Calculated properties

Calculations on cleavage of the Hf–O bond of Hf(OSiH3)2(OH)–OSiH3, a molecular model of hafnium silicate, by H2O2 in aqueous solution with retention of the O–O linkage (pathway with the entering group first bound to the metal, at 1 M etchant with 3 more explicit waters) with ωB97M-V/C-PCM//B3LYP-D4 (remark: this method missed its lab check; the metal has fewer neighbors than in many solids, so may react far more easily than its film; the metal may hold too few waters; ωB97M-V's barriers on metals are below measured ones; forms with a further bridge, which can be much lower, were left out) yield a Gibbs energy barrier at 25 °C (largest rise from the reactants or any minimum reached first) of 68.3 kJ/mol and a log10 of the Eyring rate per bond in s⁻¹ (25 °C, 1 mol/L of etchant) of 0.8. With r2SCAN-D4/SMD//B3LYP-D4, we obtain for Si-Ge bond breaking by HF2⁻(aq) in SiGe modeled as a SiH2(GeH3)-GeH3 cluster (1 explicit waters beyond the reactants, c(etchant) = 1 mol/L, associative) (remark: this method missed its lab check; a lower path may exist; with so few waters the barrier may be far off; ωB97M-V's barriers for Ge and SiGe are far above those from measured etch rates) a Gibbs energy barrier at 25 °C (largest rise from the reactants or any minimum reached first) of 87.1 kJ/mol and a log10 of the Eyring rate per bond in s⁻¹ (25 °C, 1 mol/L of etchant) of -2.5. Calculations on NH3-mediated Ge–Si bond hydrolysis in GeH(SiH3)2–SiH3 (SiGe cluster model) in water (microsolvated by 3 extra waters, 1 mol/L etchant, direct reaction without forming an adduct, not the most favorable path found) with ωB97M-V/SMD//B3LYP-D4 (remark: this method missed its lab check; ωB97M-V's barriers for Ge and SiGe are far above those from measured etch rates) yield a Gibbs energy barrier at 25 °C (largest rise from the reactants or any minimum reached first) of 179.7 kJ/mol. With DLPNO-CCSD(T)/CBS//B3LYP-D4 plus ωB97M-V/SMD solvation, we obtain for the aqueous cleavage of the Si-B bond of SiF3-BH3⁻ (a cluster model of boron-doped silicon) by HF (3 further explicit waters, etchant at 1 mol/L, associative path) (remark: this method missed its lab check) a Gibbs energy barrier at 25 °C (largest rise from the reactants or any minimum reached first) of 123.6 kJ/mol and a log10 of the Eyring rate per bond in s⁻¹ (25 °C, 1 mol/L of etchant) of -8.9. Calculations on the aqueous oxidation of the Ge-Si bond of GeH(OH)2-SiH3 (a cluster model of SiGe) by HO2⁻ (3 further explicit waters, etchant at 1 mol/L, multistep oxidation) with ωB97M-V/C-PCM//B3LYP-D4 (remark: this method missed its lab check; ωB97M-V's barriers for Ge and SiGe are far above those from measured etch rates) yield a Gibbs energy barrier at 25 °C (largest rise from the reactants or any minimum reached first, even off the path) of 49.6 kJ/mol and a log10 of the Eyring rate per bond in s⁻¹ (25 °C, 1 mol/L of etchant) of 4.1. With LC-ωPBE-D3(BJ)/SMD//B3LYP-D4, we obtain for Si-C scission in Si(OH)3-CH2F by H3O⁺-mediated hydrolysis in water, modelling a low-k film before or after plasma exposure (3 additional explicit H₂O, etchant at 1 mol L⁻¹, associative reaction path) (remark: this method missed its lab check; probably too high, as the hydronium must stay beside the bond) a Gibbs energy barrier at 25 °C (largest rise from the reactants or any minimum reached first) of 194.1 kJ/mol and a log10 of the Eyring rate per bond in s⁻¹ (25 °C, 1 mol/L of etchant) of -21.2. Calculations on the reaction of InCl2(H2O)–OIn(OH)2(H2O) (model compound for In2O3) with HF and the H3O⁺ ion that cleaves the In–O linkage in water (3 more waters included explicitly, 1 mol dm⁻³ etchant with its components already associated, metal first takes up the new ligand) with LC-ωPBE-D3(BJ)/SMD//B3LYP-D4 (remark: this method missed its lab check; the metal has fewer neighbors than in many solids, so may react far more easily than its film; the metal may hold too few waters; ωB97M-V's barriers on metals are below measured ones; forms with a further bridge, which can be much lower, were left out) yield a Gibbs energy barrier at 25 °C (largest rise from the reactants or any minimum reached first) of 42.2 kJ/mol and a log10 of the Eyring rate per bond in s⁻¹ (25 °C, 1 mol/L of preassociated etchant) of 5.4. With ωB97M-V/SMD//B3LYP-D4, we obtain for the neutral aqueous hydrolysis of Si(OH)3-F at the Si–F bond (microsolvated by 6 additional waters, in pure water, associative channel, not the lowest located) (remark: this method missed its lab check) a Gibbs energy barrier at 25 °C (largest rise from the reactants or any minimum reached first) of 70.7 kJ/mol.